Sb₂Te₃, primary knock-on tellurium atom, Bi2Te3-type, 3 Sb nearest neighbours, 140 atoms, 0 K, lattice fixed at r2SCAN+rVV10, PKA launched about 3° off [0001], 53° away from a bonded neighbour, passing 2.3 Å from the Te atom lying 3.8 Å ahead; r²SCAN molecular dynamics (remark: not checked against measurements; an atom ends near the limit at which its site counts as vacant); displacement threshold energy Ed for creating a Frenkel pair of any atom: 11.4 eV